{"formula": "one CO molecule on free-standing graphene with a six-atom hole (one ring) whose 6 rim atoms are replaced by N", "xc": "rev-vdW-DF2 on r2SCAN+rVV10 geometries", "remark": "r2SCAN+rVV10 missed its lab check on the few such cases measured; one such state, which may not be the lowest", "energy relative to the free gas (chemisorbed) [eV]": 0.13}
{"formula": "one CH4 molecule on free-standing nanoporous monolayer h-BN (one six-atom ring removed, 6 rim atoms each terminated by one H)", "xc": "RPBE-D3(0) on r2SCAN+rVV10 geometries", "remark": "r2SCAN+rVV10 missed its lab check on the few such cases measured; partly strain, at r2SCAN+rVV10's lattice constant", "transition-state energy E_TS for crossing the membrane, relative to the free gas [eV]": 1.68, "barrier to pass through the sheet from its deepest physisorption well [eV]": 1.82}
{"formula": "one H2 molecule on free-standing monolayer 1H-MoS2 with two S vacancies, one in each face and as close as they can be", "xc": "RPBE-D3(0) on r2SCAN+rVV10 geometries", "remark": "r2SCAN+rVV10 missed its lab check on the few such cases measured; the gas bonds to the opening on its way, and may stay there; the molecule splits and forms again on the way; the molecule can also react with the sheet; partly strain, at r2SCAN+rVV10's lattice constant", "transition-state energy E_TS for crossing the membrane, relative to the free gas [eV]": 0.89, "activation energy for permeation from the physisorbed state [eV]": 0.97}